{"compound": "orthorhombic GaAlHf8Ge2B4", "space_group": "Imm2, #44", "method": "PET-OMat-S (machine-learned potential)", "average volume per atom [Å3/atom]": 17}